{"formula": "Hf2Mn intermetallic", "sg": "Fd-3m, No. 227", "xc": "DFT (r2SCAN)", "net moment [μB/atom]": 0.00}